Ga on Si's site near the interface of amorphous SiO2 on amorphous InGaZnO4 (model 2), 0.6 Å into the amorphous SiO2 from interface 1, at a site bonded to 4 O | r²SCAN (remark: one site in one model; shallow levels aren't counted) | stable charge with the Fermi level at the VBM of amorphous InGaZnO4 0.00 e | stable charge with the Fermi level at the CBM of amorphous InGaZnO4 -1 e
near-interfacial V_Al defect containing 2 added H atoms, a-Al2O3 on a-InGaZnO4, 1.8 Å into the a-Al2O3 from interface 1 | HSE (remark: one site in one model; shallow levels aren't counted) | stable charge with the Fermi level at the VBM of amorphous InGaZnO4 1 e | stable charge with the Fermi level at the CBM of amorphous InGaZnO4 -1 e